Simulation summary

When a (100)-oriented CaMnRuSi₂ surface in No. 119 (4.0 Å thick) is calculated with hybrid DFT (HSE06), the work function is 3.47 eV. We ran DFT (PBEsol) on a (100)-oriented Pd₇In surface in No. 139 (3.9 Å thick) and found that its work function is 5.11 eV. When a (101)-oriented RhPd₅ surface in No. 123 (10.6 Å thick) is calculated with hybrid DFT (HSE06), the work function is 4.84 eV. We ran DFT (LDA) on a (100)-oriented Ti₂RuCoSi₂ surface in No. 31 (7.6 Å thick) and found that its work function is 4.65 eV. When a (101̄1)-oriented Mg₂LaAs₂ surface in No. 164 (10.0 Å thick) is calculated with DFT (LDA), the work function is 4.47 eV. When a (110)-oriented CaLaInGa surface in No. 216 (5.3 Å thick) is calculated with DFT (PBEsol), the work function is 3.13 eV. When a (010)-oriented Y₂Cu₂Ga surface in No. 15 (8.1 Å thick) is calculated with DFT (LDA), the work function is 3.01 eV. We ran hybrid DFT (HSE06) on a thin (100)-oriented layer of FePt₈ (~8 Å slab cut parallel to {110} of the cubic parent structure, with Ag occupying the outermost Pt sites) and found that its work function is 4.09 eV. When a (110)-oriented Mo₃GeSi₅ surface in No. 44 (12.2 Å thick) is calculated with v2-sregTM, the work function is 4.58 eV. When a (110)-oriented MgAuIn surface in No. 216 (4.5 Å thick) is calculated with DFT (r2SCAN), the work function is 3.97 eV. We ran r²SCAN+rVV10+SOC on an isolated sheet of WReSSe₃ in No. 31 (1-layer slab) (remark: doubtful: the cells may differ in a second way, such as a distortion that only some of them made, so their differences needn't come from the stated change) and found that its work function is 4.45 eV. We ran DFT (PBEsol) on a (100)-oriented TaPd₂ surface in No. 71 (4.3 Å thick) and found that its work function is 4.68 eV.